crystal, system, theory, remark, lower bound on log10(r_uptake on Ru(0001) / r_uptake on ZrO₂) at 150 °C, lower bound on log10(r_uptake on Ru(0001) / r_uptake on ZrO₂) at 250 °C, "maximum log10 ratio of uptake rates, Ru(0001) over ZrO₂, at 150 °C (upper bound)", "maximum log10 ratio of uptake rates, Ru(0001) over ZrO₂, at 250 °C (upper bound)"
bare Ru(0001) vs. monoclinic ZrO₂(1̄11) hydroxylated to 4.5 nm⁻² bridging OH, "initial uptake of tricarbonyl(trimethylenemethane)ruthenium after the inhibitor bis(dimethylamino)dimethylsilane (100 Pa; a layer with a one-molecule gap in each cell wherever it stays), precursor at 10 Pa", transition-state theory on r²SCAN+rVV10 (no better than guessing on published processes), "this method missed its lab check on sticking probabilities; first steps on ideal surfaces, not a film's selectivity; the limits are for a further step that takes 1 s or no time; this approach missed its lab check on selectivity; uptake on Ru(0001) may be too high; uptake on ZrO2 is rough", 8.5, 7.7, 11.9, 10.5